Computed values

- corundum (Al2O3), Hf dopant on an Al site, spin state with total moment 1 μB for defect charge 0 and 0 μB for defect charge -1: DD-r2SCAN (remark: a lower electronic state was found; such values missed their lab check) E_abs for electron photoemission to the conduction band from q = -1 (vertical) 4.01 eV, E_em^vert (h⁺ capture, initial q = -1) 6.14 eV
- monoclinic HfO2, Ca dopant on a Hf site, spin state with total moment 1 μB for defect charge -1 and 0 μB for defect charge -2: r²SCAN (remark: one charge is never the lowest (negative U); the host also self-traps holes; such energies were too low in their lab check) vertical optical transition energy for hole ionization at q = -1 0.67 eV
- ZnGaInO4 in P2/m, #10, vacancy–Mg defect pair (v_O–Mg_Zn), cation-ordered structure, O site coordinated by 3 In + 1 Zn, average distance 2.12 Å, total magnetic moment 1 μB for q = +1 and 0 μB for q = 0, metastable configuration for q = 0: HSE06 (remark: one charge is never the lowest (negative U); the pair isn't bound at some charges; such energies were too low in their lab check) E_abs for electron photoemission to the conduction band from q = 0 (vertical) 1.43 eV, E_em^vert (h⁺ capture, initial q = 0) 1.59 eV
- β-Si3N4, N self-interstitial, spin magnetic moments of 0 and 1 μB in charge states -1 and -2, respectively, metastable in charge state -1: HSE06 (remark: one charge is never the lowest (negative U); such energies were too low in their lab check) E_abs for electron photoemission to the conduction band from q = -2 (vertical) 3.88 eV, E_em^vert (h⁺ capture, initial q = -2) 1.89 eV
- 4H-SiC, vacancy–Mg defect pair (v_C–Mg_Si), h site of C, k site of Si, net magnetization 1 μB in the -1 charge state and 0 μB in the -2 charge state, -1 charge state in a metastable structure: DD-r2SCAN (remark: such values missed their lab check) E_abs for electron photoemission to the conduction band from q = -2 (vertical) 0.93 eV, E_em^vert (h⁺ capture, initial q = -2) 2.57 eV, vertical optical transition energy for hole ionization at q = -1 3.47 eV
- alpha-quartz SiO2, C dopant on an O site, spin magnetic moments of 1 and 2 μB in charge states +1 and 0, respectively, metastable in charge state 0: r²SCAN (remark: one charge is never the lowest (negative U); such energies were too low in their lab check) E_abs for electron photoemission to the conduction band from q = 0 (vertical) 4.89 eV, E_em^vert (h⁺ capture, initial q = 0) 1.72 eV
- GaN, Tc dopant on a Ga site, spin state with total moment 1 μB for defect charge +1 and 0 μB for defect charge 0: r²SCAN (remark: such energies were too low in their lab check) E_abs for electron photoemission to the conduction band from q = 0 (vertical) 0.85 eV, E_em^vert (h⁺ capture, initial q = 0) 1.52 eV
- monoclinic ZrO2 in P21/c, Re on Zr's site, net spin 2 μB at charge -1 and 1 μB at charge -2, in a metastable form at charge -1: DD-r2SCAN (remark: one charge is never the lowest (negative U); the spin is unsure; such values missed their lab check) E_abs for electron photoemission to the conduction band from q = -2 (vertical) 1.77 eV
- hexagonal La2O3, Mn dopant on a La site, spin state with total moment 2 μB for defect charge +4 and 1 μB for defect charge +3: DD-r2SCAN (remark: the spin is unsure; may be a broken-symmetry spin state; the host also self-traps holes; such values missed their lab check) vertical optical transition energy for hole ionization at q = +4 2.14 eV
- zinc-blende GaP in F-43m, O on P's site next to Zn on Ga's site, net spin 1 μB at charge -1 and 0 μB at charge -2: HISS (remark: one charge is never the lowest (negative U); the pair isn't bound at some charges; such values missed their lab check) E_abs for electron photoemission to the conduction band from q = -2 (vertical) 1.78 eV, E_em^vert (h⁺ capture, initial q = -2) 0.76 eV